formula  symmetry  functional  remark  result
orthorhombic Sr₂ZnAs₂  #59  r²SCAN+rVV10  without LO-TO splitting  top zone-centre optical mode 244 cm⁻¹
rhombohedral Li₂Nb₄O₁₁  #161  DFT-r2SCAN  -  E_form -2.80 eV per atom
Zr2BN  Cmcm  PBEsol, quasi-harmonic to first order  -  direction-averaged linear CTE at room temperature from PBEsol 5.4 10⁻⁶/K; average αL (PBEsol, 300–1000 K) 6.6 10⁻⁶/K; thermodynamic Gruneisen parameter γth from PBEsol at room temperature 1.36
orthorhombic Ca₃La(BO₃)₃  #38  DFT-r2SCAN  -  volume per atom 12.7 A^3/atom
monoclinic ordered Ta₀.₅Nb₀.₅O₂Cl  #6  derived from a calculation of effective masses (r²SCAN on HSE06+D3's structure, without spin-orbit coupling)  -  electron effective mass averaged in the layer plane from r2SCAN 0.49 m_0
trigonal SrMg₅SbAs₃  #156  r²SCAN+rVV10  -  energy relative to competing phases 43 meV per atom; cohesive energy Ec 3.17 eV per atom
tetragonal Na₂ZnGeSe₄  #82  r²SCAN+rVV10  -  volume per atom 25.6 A^3/atom
Si4BC5  I-4  DFT-r2SCAN  -  ρ 3.16 g/cm^3; cohesive energy Ec 6.36 eV per atom; N(EF) 0.231 per eV per atom